First-principles data

According to DFT (r2SCAN), La4RhSn (C2/c, no. 15) has an unscreened intraband plasma energy of 2.14 eV, a minimum unscreened plasma energy over polarizations of 1.44 eV, a lowest plasmon frequency of 11.84 eV, a −ε_1/ε_2 at 633 nm of 0.05, an opaque-surface solar absorptance α_sol of 44 % and a T_lum (film thickness 10 nm) of 25 %.